{"compound": "KAlAs2O7", "space_group": "P-1", "system": "(010) surface, ending in half a plane of K2O2 over AsO", "method": "r2SCAN", "mean surface energy γ [J/m²]": 0.51, "energy of filled surface states above the top of the valence band [eV]": 0.39, "mean direction-averaged surface stress (tensile positive) [N/m]": 0.8}
{"compound": "hexagonal Sc3Mn3Al7Si5 (0001)", "space_group": "P6_3/mmc, No. 194", "system": "3 Al termination above Si and, on the other side, Sc3AlSi3 termination above 3 Al", "method": "r2SCAN", "mean surface energy γ [J/m²]": 1.66, "mean direction-averaged surface stress (tensile positive) [N/m]": 0.9}